DFT results

an optimally tuned hybrid (PBE-based) gives stannite-type Cu2ZnGeS4 a tuned short-range Hartree–Fock exchange fraction of 25.4 % and a ⟨r²⟩ − ⟨r⟩² of the Wannier function used for tuning of 0.76 Å².
an optimally tuned hybrid (PBE-based) predicts that NaInNb(PO4)3 [R3c, no. 161] has a tuned short-range Hartree–Fock exchange fraction of 34.2 % and a ⟨r²⟩ − ⟨r⟩² of the Wannier function used for tuning of 1.48 Å².
an optimally tuned hybrid (PBE-based) predicts that ZnGaPS [R3m, no. 160] has a tuned short-range Hartree–Fock exchange fraction of 24.5 % and a ⟨r²⟩ − ⟨r⟩² of the Wannier function used for tuning of 3.11 Å².
an optimally tuned hybrid (PBE-based) gives GeSi7 [P-43m, no. 215] a tuned short-range Hartree–Fock exchange fraction of 20.6 % and a ⟨r²⟩ − ⟨r⟩² of the Wannier function used for tuning of 2.13 Å².
an optimally tuned hybrid (PBE-based) predicts that ZrMo2O8 [P-31c, no. 163] has a tuned short-range Hartree–Fock exchange fraction of 22.3 % and a ⟨r²⟩ − ⟨r⟩² of the Wannier function used for tuning of 1.11 Å².
an optimally tuned hybrid (PBE-based) predicts that wolframite-type ScNbO4 [P2/c] has a tuned short-range Hartree–Fock exchange fraction of 23.0 % and a ⟨r²⟩ − ⟨r⟩² of the Wannier function used for tuning of 1.12 Å².
an optimally tuned hybrid (PBE-based) predicts that AgIn5S8 [F-43m] has a tuned short-range Hartree–Fock exchange fraction of 24.3 % and a ⟨r²⟩ − ⟨r⟩² of the Wannier function used for tuning of 2.52 Å².
an optimally tuned hybrid (PBE-based) predicts that Be2Si2As3P [C2, no. 5] has a tuned short-range Hartree–Fock exchange fraction of 26.9 % and a ⟨r²⟩ − ⟨r⟩² of the Wannier function used for tuning of 2.96 Å².
an optimally tuned hybrid (PBE-based) gives Na6SrBr8 [Fm-3m, no. 225] a tuned short-range Hartree–Fock exchange fraction of 52.3 % and a ⟨r²⟩ − ⟨r⟩² of the Wannier function used for tuning of 1.79 Å².
an optimally tuned hybrid (PBE-based) gives cubic SrTiO3 a tuned short-range Hartree–Fock exchange fraction of 22.2 % and a ⟨r²⟩ − ⟨r⟩² of the Wannier function used for tuning of 1.25 Å².
an optimally tuned hybrid (PBE-based) predicts that LiAlSe2 [Pna2_1, no. 33] has a tuned short-range Hartree–Fock exchange fraction of 42.4 % and a ⟨r²⟩ − ⟨r⟩² of the Wannier function used for tuning of 2.15 Å².
an optimally tuned hybrid (PBE-based) gives otavite (CdCO3) a tuned short-range Hartree–Fock exchange fraction of 31.7 % and a ⟨r²⟩ − ⟨r⟩² of the Wannier function used for tuning of 2.27 Å².
an optimally tuned hybrid (PBE-based) gives GePo2O6 [P2_1/c, no. 14] a tuned short-range Hartree–Fock exchange fraction of 22.3 % and a ⟨r²⟩ − ⟨r⟩² of the Wannier function used for tuning of 1.08 Å².
an optimally tuned hybrid (PBE-based) gives Mg2CdSe3 [Cc] a tuned short-range Hartree–Fock exchange fraction of 38.6 % and a ⟨r²⟩ − ⟨r⟩² of the Wannier function used for tuning of 2.63 Å².
an optimally tuned hybrid (PBE-based) gives CdBeSe2 [Pna2_1, no. 33] a tuned short-range Hartree–Fock exchange fraction of 35.9 % and a ⟨r²⟩ − ⟨r⟩² of the Wannier function used for tuning of 2.77 Å².
an optimally tuned hybrid (PBE-based) predicts that PbBi2Se4 [R-3m, no. 166] has a tuned short-range Hartree–Fock exchange fraction of 22.1 % and a ⟨r²⟩ − ⟨r⟩² of the Wannier function used for tuning of 4.75 Å².
an optimally tuned hybrid (PBE-based) predicts that wurtz-kesterite Ag2ZnSiS4 has a tuned short-range Hartree–Fock exchange fraction of 30.2 % and a ⟨r²⟩ − ⟨r⟩² of the Wannier function used for tuning of 2.26 Å².
an optimally tuned hybrid (PBE-based) predicts that Cu2ZnSnS4 [I-42m] has a tuned short-range Hartree–Fock exchange fraction of 25.7 % and a ⟨r²⟩ − ⟨r⟩² of the Wannier function used for tuning of 0.78 Å².
an optimally tuned hybrid (PBE-based) predicts that AuAsS [Pca21] has a tuned short-range Hartree–Fock exchange fraction of 21.2 % and a ⟨r²⟩ − ⟨r⟩² of the Wannier function used for tuning of 3.79 Å².
an optimally tuned hybrid (PBE-based) gives CdZn4O5 [I-4m2, no. 119] a tuned short-range Hartree–Fock exchange fraction of 24.4 % and a ⟨r²⟩ − ⟨r⟩² of the Wannier function used for tuning of 1.05 Å².
an optimally tuned hybrid (PBE-based) gives In3AsS3 [Cm, no. 8] a tuned short-range Hartree–Fock exchange fraction of 29.8 % and a ⟨r²⟩ − ⟨r⟩² of the Wannier function used for tuning of 1.94 Å².
an optimally tuned hybrid (PBE-based) predicts that GeAs4Te7 [P-3m1, no. 164] has a tuned short-range Hartree–Fock exchange fraction of 18.7 % and a ⟨r²⟩ − ⟨r⟩² of the Wannier function used for tuning of 7.13 Å².
an optimally tuned hybrid (PBE-based) predicts that Ca3Zr2O7 [Cmcm, no. 63] has a tuned short-range Hartree–Fock exchange fraction of 26.7 % and a ⟨r²⟩ − ⟨r⟩² of the Wannier function used for tuning of 1.18 Å².
an optimally tuned hybrid (PBE-based) predicts that Pb(OH)Cl [C2/m] has a tuned short-range Hartree–Fock exchange fraction of 37.3 % and a ⟨r²⟩ − ⟨r⟩² of the Wannier function used for tuning of 2.01 Å².
an optimally tuned hybrid (PBE-based) gives BaMg2F6 [Pnma] a tuned short-range Hartree–Fock exchange fraction of 46.7 % and a ⟨r²⟩ − ⟨r⟩² of the Wannier function used for tuning of 0.59 Å².
an optimally tuned hybrid (PBE-based) predicts that Mg2GaSbN4 [Pmn2_1, no. 31] has a tuned short-range Hartree–Fock exchange fraction of 22.4 % and a ⟨r²⟩ − ⟨r⟩² of the Wannier function used for tuning of 1.36 Å².
an optimally tuned hybrid (PBE-based) gives NaGe2N3 [Cmc2_1, no. 36] a tuned short-range Hartree–Fock exchange fraction of 23.8 % and a ⟨r²⟩ − ⟨r⟩² of the Wannier function used for tuning of 1.46 Å².
an optimally tuned hybrid (PBE-based) predicts that CaSnGeO5 [C2/c] has a tuned short-range Hartree–Fock exchange fraction of 27.0 % and a ⟨r²⟩ − ⟨r⟩² of the Wannier function used for tuning of 0.93 Å².
an optimally tuned hybrid (PBE-based) gives Na6GaNb3Si6O24 [P1, no. 1] a tuned short-range Hartree–Fock exchange fraction of 33.5 % and a ⟨r²⟩ − ⟨r⟩² of the Wannier function used for tuning of 0.90 Å².
an optimally tuned hybrid (PBE-based) predicts that BaSb2O6 [P-31m, no. 162] has a tuned short-range Hartree–Fock exchange fraction of 26.0 % and a ⟨r²⟩ − ⟨r⟩² of the Wannier function used for tuning of 0.94 Å².
an optimally tuned hybrid (PBE-based) predicts that HgAuSeF [P2_1/m, no. 11] has a tuned short-range Hartree–Fock exchange fraction of 32.9 % and a ⟨r²⟩ − ⟨r⟩² of the Wannier function used for tuning of 1.37 Å².
an optimally tuned hybrid (PBE-based) gives TaBO4 [I4_1/amd, no. 141] a tuned short-range Hartree–Fock exchange fraction of 27.0 % and a ⟨r²⟩ − ⟨r⟩² of the Wannier function used for tuning of 0.98 Å².